Calculated properties

| Formula | Space group | System | Functional | Result |
|---|---|---|---|---|
| Li2VCoAs2 | P-4m2 | double counting: fixed, kelvin: 600 | PBEsol+DMFT at 600 K with a fixed double counting, paramagnetic | charge gap of the paramagnetic DMFT solution 0.0 eV; DMFT mass enhancement 1/Z 1.7; DMFT-calculated electronic heat capacity coefficient per f.u. 19.6 mJ/(mol K²); largest long-lived local moment along one axis in paramagnetic DMFT 0.7 μB; highest DMFT-calculated instantaneous local moment along the quantization axis 1.98 μB |
| NaReO3 | Fd-3m | no spin | r²SCAN | ρ_calc 6.40 g/cm3; energy of cohesion 5.09 eV per atom; Fermi-level density of states 0.88 per eV per atom |